{"formula": "strontium hexafluorozirconate", "sg": "Cmme", "case": "keeping the BaZrF6 lattice", "xc": "r2SCAN meta-GGA", "lowest optical phonon at the zone centre (negative if imaginary) [cm⁻¹]": 69.43, "mean electronic relative permittivity": 2.326, "long-wavelength refractive index (mean over directions)": 1.525}